Simulation summary

N2O adsorbed on Ir(111) with an O precoverage of 9.7 nm⁻², cell cross-section 1.03 nm^2
functional: rev-vdW-DF2
remark: the search may have missed a lower arrangement of the layer
Bader charge on the adsorbate (net): -0.01 e
work function shift upon adsorption: -0.06 eV
highest harmonic wavenumber of the adsorbate: 2257 1/cm

amorphous In-Ga oxide (In:Ga = 1:5), O atom (neighbours Ga at 1.88 Å (which has 3 O), Ga at 1.92 Å (5 O), Ga at 1.93 Å (5 O); 2.91 Å from the defect) at an O vacancy with one H 2.8 Å away (charge -1; as H on metal; the missing O was bonded to 3 Ga; the metals nearest to the vacant site are Ga at 1.5 Å, Ga at 1.7 Å, Ga at 2.2 Å, Ga at 3.2 Å and Ga at 3.3 Å)
functional: LAK on r²SCAN geometries
remark: such values missed their lab check; a learned potential made the glass; metals trap two of the electrons, and in HSE06 such forms are almost never as stable as charge +1
¹⁷O quadrupole coupling C_Q (eQV_zz/h): 4.86 MHz
electric field gradient asymmetry parameter: 0.12

GaN, defect pair of scandium substituting for gallium and a gallium-site vacancy, charge -2, spin 1/2, about C1 symmetry, nucleus: N with 4 Ga at 1.95 to 1.96 Å, 2.97 Å from the atom with the most spin, the lower in isotropic coupling's size of 2 such
functional: PBEsol on HSE06 geometries
a_iso(¹⁴N): 3.62 MHz
¹⁴N anisotropic hyperfine constant b (A∥ = a + 2b): 2.29 MHz
e²Qq/h (¹⁴N): 0.05 MHz
N↑ − N↓ in the atom's Voronoi cell: 0.043 electrons

Cl2 adsorbed on the clean GaAs(110) surface, molecularly adsorbed at 0.74 per nm²
functional: RPBE-D3//r²SCAN+rVV10
remark: the same calculation in r2SCAN+rVV10 missed its lab check; at best metastable, as a reacted form is lower in r2SCAN+rVV10
adsorption energy, negative when adsorption is favourable: -0.65 eV

SiHI2 on the N(CH3)2-modified Mo3Si(110) slab (silicon termination, initial N(CH3)2 surface density 3.7 per nm²), cell cross-section 1.35 nm^2
functional: optB88-vdW//rev-vdW-DF2
remark: the same calculation in rev-vdW-DF2 missed its lab check on clean surfaces; the layer rearranges into a higher form than its reference, and a lower one may exist; an adsorbed state may be short-lived; the search may have missed a lower arrangement of the layer
shift in adsorption energy vs. the clean surface (positive if weaker): 0.69 eV

amorphous InGaZnO_x (In/Ga/Zn molar ratio 3/2/1), Zn atom (bonded to 4 O and 1 H; to 5 O without the defect; 2.11 Å from the defect) at an O vacancy holding one H (charge -1; as H on metal; the missing O was bonded to 2 In, 1 Ga and 1 Zn; nearest metals Ga at 1.9 Å, Zn at 2.1 Å, In at 2.2 Å, In at 2.4 Å and In at 3.6 Å)
functional: DFT-r2SCAN
remark: not checked against measurements; a learned potential made the glass; it may ionize in a larger cell; metals trap two of the electrons, and in HSE06 such forms are almost never as stable as charge +1; without the cell's charged background, about 0.2 eV higher per unit of positive charge; with the core hole its sign may differ
initial-state Zn 1s core-level binding energy shift relative to the Zn average in the defect-free film: 0.21 eV
initial-state contribution to the Zn 1s binding energy shift, referenced to the same atom with no defect present: 0.39 eV

atomic H on Si-terminated PtSi(011) (b < a < c setting) with 10.1 F per nm² preadsorbed, cell cross-section 1.58 nm^2
functional: rev-vdW-DF2
remark: the surface itself rearranges; the layer rearranges into a lower form than its reference; the layer has a lower arrangement that the search missed; may include a further rebuilding of the surface
Bader charge on the adsorbate (net): 0.02 e
work function shift upon adsorption: -0.02 eV
highest harmonic wavenumber of the adsorbate: 2134 1/cm

amorphous InGaZnO4 with a surface OH density of 6.9 nm⁻², band of the O-H stretch of hydrogen-bonded OH bonded to Ga and In (the lower in wavenumber of 2 such; one mode per cell) at the reacting site before the step O-SiH2(NEt2)* + H2O → O-SiH2(OH)* + HNEt2 (earlier: SiH2(NEt2)2 binds at O-H and loses NEt2 as HNEt2), supercell cross-section 1.2 nm²
functional: DFT-PBEsol
remark: not checked against measurements; one small patch, and a learned potential made the glass; rough, from few k-points
in-plane IR intensity per cell (x + y): 1000 km/mol

Ge, defect pair of a substitutional carbon atom and a substitutional silicon atom, at the measured lattice, charge 0, C3v symmetry, local vibrational mode: the 2nd highest of 4, 2-fold degenerate
functional: RPBE
harmonic vibrational frequency (64-site supercell, single k-point): 510 1/cm

silanol-terminated SiO2 (α-cristobalite, (101) face) with 4.9 single ≡Si–OH sites per nm², O atom (in C5H7CuO2; bonded to C and Cu; one of 2 alike) of the adsorbed product of the step O-H* + Cu(acac)2 → O-Cu(acac)* + Hacac, surface coverage 0.61 nm⁻²
functional: r²SCAN ΔSCF on r²SCAN+rVV10 geometries
remark: not checked against measurements; the product may have lower forms
O 1s chemical shift referenced to the oxygen atom bonded to 2 H in the free H2O molecule: -1.97 eV
O 1s initial-state shift vs. O bound to 2 H in H2O(g): 1.40 eV
O 1s final-state shift (screening part only) vs. O bonded to 2 H in H2O(g): -3.37 eV

gaseous VCl3(NHtBu), name: (tert-butylamido)trichlorovanadium
functional: G0W0@ωB97X-D3(BJ)//ωB97X-D3(BJ)
remark: not checked against measurements
EB of occupied level 19 (numbered from the HOMO, degenerate levels grouped): 14.0 eV
EB of occupied level 20 (numbered from the HOMO, degenerate levels grouped): 14.5 eV
EB of occupied level 21 (numbered from the HOMO, degenerate levels grouped): 15.0 eV
EB of occupied level 22 (numbered from the HOMO, degenerate levels grouped): 15.9 eV
EB of occupied level 23 (numbered from the HOMO, degenerate levels grouped): 16.1 eV
EB of occupied level 24 (numbered from the HOMO, degenerate levels grouped): 16.9 eV

reaction Al(EtCp)Cl2* → AlCl2* + (EtCp)* on Al-terminated Ni2Al3(10-11)
functional: harmonic transition-state theory on r²SCAN+rVV10//rev-vdW-DF2
remark: the same calculation in rev-vdW-DF2 missed its lab check on barriers
log10 kf(200 °C) in s⁻¹: 7.3
log10 kf(300 °C) in s⁻¹: 8.1
log10 kf(400 °C) in s⁻¹: 8.6
lg(k_rev/s⁻¹) at 300 °C, site-normalised, unit coverages: 6.8
log10 of the reactive sticking probability at 300 °C: 0.0